| formula | space group | system | theory | remark | result |
|---|---|---|---|---|---|
| Rh7B3 | P63mc, #186 | crystal structure from r2SCAN | DFT-HSE06 | - | areal ballistic conductance for transport normal to the (0001) plane 0.465 ×10¹⁵ S/m²; areal ballistic conductance for transport normal to the (10-10) plane 0.506 ×10¹⁵ S/m²; areal ballistic conductance for transport normal to the (11-20) plane 0.503 ×10¹⁵ S/m²; areal ballistic conductance for transport normal to the (10-11) plane 0.514 ×10¹⁵ S/m² |
| Ba2Cu3P4 | Ibam | r2SCAN structure, axes c < a < b | r2SCAN with spin–orbit coupling | - | areal ballistic conductance for transport normal to the (001) plane 0.251 ×10¹⁵ S/m²; areal ballistic conductance for transport normal to the (100) plane 0.275 ×10¹⁵ S/m²; areal ballistic conductance for transport normal to the (010) plane 0.216 ×10¹⁵ S/m²; areal ballistic conductance for transport normal to the (110) plane 0.266 ×10¹⁵ S/m²; areal ballistic conductance for transport normal to the (101) plane 0.276 ×10¹⁵ S/m²; areal ballistic conductance for transport normal to the (011) plane 0.238 ×10¹⁵ S/m² |
| ScCu2Si2 | I4/mmm, #139 | - | DFT-PBEsol | not checked against measurements | areal ballistic conductance for transport normal to the (001) plane 0.409 ×10¹⁵ S/m²; areal ballistic conductance for transport normal to the (100) plane 0.425 ×10¹⁵ S/m²; areal ballistic conductance for transport normal to the (110) plane 0.410 ×10¹⁵ S/m²; areal ballistic conductance for transport normal to the (101) plane 0.428 ×10¹⁵ S/m²; areal ballistic conductance for transport normal to the (111) plane 0.409 ×10¹⁵ S/m²; ⟨G/A⟩ in the ballistic limit, averaged over all plane normals 0.422 ×10¹⁵ S/m² |
| YCuAl | P-62m | r2SCAN structure | r2SCAN with spin–orbit coupling | - | areal ballistic conductance for transport normal to the (0001) plane 0.530 ×10¹⁵ S/m²; areal ballistic conductance for transport normal to the (10-10) plane 0.448 ×10¹⁵ S/m²; areal ballistic conductance for transport normal to the (11-20) plane 0.449 ×10¹⁵ S/m²; areal ballistic conductance for transport normal to the (10-11) plane 0.564 ×10¹⁵ S/m² |
| Ca2Pd3Ge | R-3m | r2SCAN structure | DFT-r2SCAN | - | areal ballistic conductance for transport normal to the (0001) plane 0.455 ×10¹⁵ S/m²; areal ballistic conductance for transport normal to the (10-10) plane 0.302 ×10¹⁵ S/m²; areal ballistic conductance for transport normal to the (11-20) plane 0.305 ×10¹⁵ S/m²; areal ballistic conductance for transport normal to the (10-11) plane 0.321 ×10¹⁵ S/m² |
| Cu3Al | Pmmn, #59 | a < b setting | RPBE | not checked against measurements | areal ballistic conductance for transport normal to the (111) plane 0.975 ×10¹⁵ S/m²; ⟨G/A⟩ in the ballistic limit, averaged over all plane normals 0.967 ×10¹⁵ S/m² |
| cementite-type Pd3P | - | r2SCAN-relaxed structure, c < a < b | r2SCAN with spin–orbit coupling | - | areal ballistic conductance for transport normal to the (111) plane 0.419 ×10¹⁵ S/m² |
| Ta2V3Si | P63/mmc, #194 | crystal structure from r2SCAN | LAK | - | areal ballistic conductance for transport normal to the (0001) plane 0.687 ×10¹⁵ S/m²; areal ballistic conductance for transport normal to the (10-10) plane 0.501 ×10¹⁵ S/m²; areal ballistic conductance for transport normal to the (11-20) plane 0.511 ×10¹⁵ S/m²; areal ballistic conductance for transport normal to the (10-11) plane 0.568 ×10¹⁵ S/m² |
| BaPtCd2 | Cmcm, #63 | r²SCAN meta-GGA geometry, axes labelled b, c, a from longest to shortest | LAK | - | areal ballistic conductance for transport normal to the (111) plane 0.426 ×10¹⁵ S/m² |
| CaZn2Si2 | I4/mmm, #139 | crystal structure from r2SCAN | DFT-HSE06 | - | areal ballistic conductance for transport normal to the (001) plane 0.229 ×10¹⁵ S/m²; areal ballistic conductance for transport normal to the (100) plane 0.296 ×10¹⁵ S/m²; areal ballistic conductance for transport normal to the (110) plane 0.290 ×10¹⁵ S/m²; areal ballistic conductance for transport normal to the (101) plane 0.293 ×10¹⁵ S/m²; areal ballistic conductance for transport normal to the (111) plane 0.289 ×10¹⁵ S/m² |
| NaPt3O4 | Pm-3n, #223 | crystal structure from r2SCAN | DFT-PBEsol | - | areal ballistic conductance for transport normal to the (001) plane 0.271 ×10¹⁵ S/m²; areal ballistic conductance for transport normal to the (110) plane 0.338 ×10¹⁵ S/m²; areal ballistic conductance for transport normal to the (111) plane 0.386 ×10¹⁵ S/m² |
| strontium digallide (SrGa2) | P6/mmm, #191 | crystal structure from r2SCAN | r2SCAN with spin–orbit coupling | - | areal ballistic conductance for transport normal to the (0001) plane 0.221 ×10¹⁵ S/m²; areal ballistic conductance for transport normal to the (10-10) plane 0.396 ×10¹⁵ S/m²; areal ballistic conductance for transport normal to the (11-20) plane 0.393 ×10¹⁵ S/m²; areal ballistic conductance for transport normal to the (10-11) plane 0.347 ×10¹⁵ S/m² |
| Ca4In2N | I41/amd, #141 | crystal structure from r2SCAN | DFT-r2SCAN | - | areal ballistic conductance for transport normal to the (001) plane 0.0472 ×10¹⁵ S/m²; areal ballistic conductance for transport normal to the (100) plane 0.229 ×10¹⁵ S/m²; areal ballistic conductance for transport normal to the (110) plane 0.244 ×10¹⁵ S/m²; areal ballistic conductance for transport normal to the (101) plane 0.228 ×10¹⁵ S/m²; areal ballistic conductance for transport normal to the (111) plane 0.243 ×10¹⁵ S/m² |
| calcium nickel nitride (CaNiN) | P42/mmc, #131 | - | RPBE | not checked against measurements | areal ballistic conductance for transport normal to the (001) plane 0.0629 ×10¹⁵ S/m²; areal ballistic conductance for transport normal to the (100) plane 0.588 ×10¹⁵ S/m²; areal ballistic conductance for transport normal to the (110) plane 0.713 ×10¹⁵ S/m²; areal ballistic conductance for transport normal to the (101) plane 0.528 ×10¹⁵ S/m²; areal ballistic conductance for transport normal to the (111) plane 0.673 ×10¹⁵ S/m²; ⟨G/A⟩ in the ballistic limit, averaged over all plane normals 0.520 ×10¹⁵ S/m² |
| D019 Al3Y | P63/mmc | - | r2SCAN with spin–orbit coupling | not checked against measurements | areal ballistic conductance for transport normal to the (0001) plane 0.566 ×10¹⁵ S/m²; areal ballistic conductance for transport normal to the (10-10) plane 0.308 ×10¹⁵ S/m²; areal ballistic conductance for transport normal to the (11-20) plane 0.317 ×10¹⁵ S/m²; areal ballistic conductance for transport normal to the (10-11) plane 0.485 ×10¹⁵ S/m²; ⟨G/A⟩ in the ballistic limit, averaged over all plane normals 0.416 ×10¹⁵ S/m² |
| ScPtGe | Pnma | r2SCAN structure, axes b < a < c | LAK | - | areal ballistic conductance for transport normal to the (111) plane 0.479 ×10¹⁵ S/m² |
| fluorite-type scandium(II) hydride | Fm-3m, #225 | crystal structure from r2SCAN | DFT-PBEsol | - | areal ballistic conductance for transport normal to the (001) plane 0.546 ×10¹⁵ S/m²; areal ballistic conductance for transport normal to the (110) plane 0.590 ×10¹⁵ S/m²; areal ballistic conductance for transport normal to the (111) plane 0.624 ×10¹⁵ S/m² |
| RhSn2 | Cmce | r2SCAN structure, axes b < c < a | DFT-HSE06 | - | areal ballistic conductance for transport normal to the (001) plane 0.426 ×10¹⁵ S/m²; areal ballistic conductance for transport normal to the (100) plane 0.164 ×10¹⁵ S/m²; areal ballistic conductance for transport normal to the (010) plane 0.422 ×10¹⁵ S/m²; areal ballistic conductance for transport normal to the (110) plane 0.386 ×10¹⁵ S/m²; areal ballistic conductance for transport normal to the (101) plane 0.388 ×10¹⁵ S/m²; areal ballistic conductance for transport normal to the (011) plane 0.397 ×10¹⁵ S/m² |
| SrIrP | P213 | r2SCAN structure | LAK | - | areal ballistic conductance for transport normal to the (001) plane 0.188 ×10¹⁵ S/m²; areal ballistic conductance for transport normal to the (110) plane 0.196 ×10¹⁵ S/m²; areal ballistic conductance for transport normal to the (111) plane 0.208 ×10¹⁵ S/m² |
| Ca2AgSi3 | Fmmm, #69 | r²SCAN geometry, a < b < c setting | DFT-HSE06 | - | areal ballistic conductance for transport normal to the (001) plane 0.101 ×10¹⁵ S/m²; areal ballistic conductance for transport normal to the (100) plane 0.147 ×10¹⁵ S/m²; areal ballistic conductance for transport normal to the (010) plane 0.0890 ×10¹⁵ S/m²; areal ballistic conductance for transport normal to the (110) plane 0.118 ×10¹⁵ S/m²; areal ballistic conductance for transport normal to the (101) plane 0.133 ×10¹⁵ S/m²; areal ballistic conductance for transport normal to the (011) plane 0.0949 ×10¹⁵ S/m² |
| LaPdSb2 | P4/nmm, #129 | crystal structure from r2SCAN | DFT-PBEsol | without dispersion, so weakly bound layers or chains may lie too far apart | areal ballistic conductance for transport normal to the (001) plane 0.234 ×10¹⁵ S/m²; areal ballistic conductance for transport normal to the (100) plane 0.517 ×10¹⁵ S/m²; areal ballistic conductance for transport normal to the (110) plane 0.503 ×10¹⁵ S/m²; areal ballistic conductance for transport normal to the (101) plane 0.484 ×10¹⁵ S/m²; areal ballistic conductance for transport normal to the (111) plane 0.484 ×10¹⁵ S/m² |
| CaNiGeH | P4/nmm, #129 | crystal structure from r2SCAN | DFT-HSE06 | - | areal ballistic conductance for transport normal to the (001) plane 0.0611 ×10¹⁵ S/m²; areal ballistic conductance for transport normal to the (100) plane 0.606 ×10¹⁵ S/m²; areal ballistic conductance for transport normal to the (110) plane 0.576 ×10¹⁵ S/m²; areal ballistic conductance for transport normal to the (101) plane 0.548 ×10¹⁵ S/m²; areal ballistic conductance for transport normal to the (111) plane 0.547 ×10¹⁵ S/m² |
| HfRhSn | P-62m, #189 | crystal structure from r2SCAN | DFT-r2SCAN | - | areal ballistic conductance for transport normal to the (0001) plane 0.494 ×10¹⁵ S/m²; areal ballistic conductance for transport normal to the (10-10) plane 0.0670 ×10¹⁵ S/m²; areal ballistic conductance for transport normal to the (11-20) plane 0.0659 ×10¹⁵ S/m²; areal ballistic conductance for transport normal to the (10-11) plane 0.430 ×10¹⁵ S/m² |
| LaIrSi3 | I4mm, #107 | crystal structure from r2SCAN | DFT-HSE06 | - | areal ballistic conductance for transport normal to the (001) plane 0.366 ×10¹⁵ S/m²; areal ballistic conductance for transport normal to the (100) plane 0.365 ×10¹⁵ S/m²; areal ballistic conductance for transport normal to the (110) plane 0.373 ×10¹⁵ S/m²; areal ballistic conductance for transport normal to the (101) plane 0.379 ×10¹⁵ S/m²; areal ballistic conductance for transport normal to the (111) plane 0.373 ×10¹⁵ S/m² |
| milotaite (PdSbSe) | - | crystal structure from r2SCAN | r2SCAN with spin–orbit coupling | - | areal ballistic conductance for transport normal to the (001) plane 0.298 ×10¹⁵ S/m²; areal ballistic conductance for transport normal to the (110) plane 0.282 ×10¹⁵ S/m²; areal ballistic conductance for transport normal to the (111) plane 0.284 ×10¹⁵ S/m² |
| LiMgPdSn | F-43m, #216 | crystal structure from r2SCAN | LAK | - | areal ballistic conductance for transport normal to the (001) plane 0.606 ×10¹⁵ S/m²; areal ballistic conductance for transport normal to the (110) plane 0.611 ×10¹⁵ S/m²; areal ballistic conductance for transport normal to the (111) plane 0.641 ×10¹⁵ S/m² |
| Ca2Ni3Ge2 | Pmma, #51 | structure optimized with r2SCAN, axes chosen so that a > c > b | DFT-r2SCAN | - | areal ballistic conductance for transport normal to the (001) plane 0.139 ×10¹⁵ S/m²; areal ballistic conductance for transport normal to the (100) plane 0.377 ×10¹⁵ S/m²; areal ballistic conductance for transport normal to the (010) plane 0.496 ×10¹⁵ S/m²; areal ballistic conductance for transport normal to the (110) plane 0.488 ×10¹⁵ S/m²; areal ballistic conductance for transport normal to the (101) plane 0.280 ×10¹⁵ S/m²; areal ballistic conductance for transport normal to the (011) plane 0.442 ×10¹⁵ S/m² |
| BaPtAs2 | Cmcm, #63 | r2SCAN-relaxed structure, c < a < b | DFT-HSE06 | - | areal ballistic conductance for transport normal to the (111) plane 0.395 ×10¹⁵ S/m² |
| NbNiAs2 | Pnma, #62 | r2SCAN-relaxed structure, b < a < c | DFT-PBEsol | - | areal ballistic conductance for transport normal to the (001) plane 0.264 ×10¹⁵ S/m²; areal ballistic conductance for transport normal to the (100) plane 0.318 ×10¹⁵ S/m²; areal ballistic conductance for transport normal to the (010) plane 0.341 ×10¹⁵ S/m²; areal ballistic conductance for transport normal to the (110) plane 0.333 ×10¹⁵ S/m²; areal ballistic conductance for transport normal to the (101) plane 0.313 ×10¹⁵ S/m²; areal ballistic conductance for transport normal to the (011) plane 0.337 ×10¹⁵ S/m² |
| AlB2-type titanium diboride | P6/mmm, #191 | crystal structure from r2SCAN | LAK | - | areal ballistic conductance for transport normal to the (0001) plane 0.301 ×10¹⁵ S/m²; areal ballistic conductance for transport normal to the (10-10) plane 0.359 ×10¹⁵ S/m²; areal ballistic conductance for transport normal to the (11-20) plane 0.361 ×10¹⁵ S/m²; areal ballistic conductance for transport normal to the (10-11) plane 0.341 ×10¹⁵ S/m² |
| C15 Al2Y | - | - | DFT-r2SCAN | not checked against measurements | areal ballistic conductance for transport normal to the (001) plane 0.421 ×10¹⁵ S/m²; areal ballistic conductance for transport normal to the (110) plane 0.429 ×10¹⁵ S/m²; areal ballistic conductance for transport normal to the (111) plane 0.423 ×10¹⁵ S/m²; ⟨G/A⟩ in the ballistic limit, averaged over all plane normals 0.429 ×10¹⁵ S/m² |
| Cs | P63/mmc | r2SCAN structure | LAK | - | areal ballistic conductance for transport normal to the (0001) plane 0.236 ×10¹⁵ S/m²; areal ballistic conductance for transport normal to the (10-10) plane 0.233 ×10¹⁵ S/m²; areal ballistic conductance for transport normal to the (11-20) plane 0.239 ×10¹⁵ S/m²; areal ballistic conductance for transport normal to the (10-11) plane 0.232 ×10¹⁵ S/m² |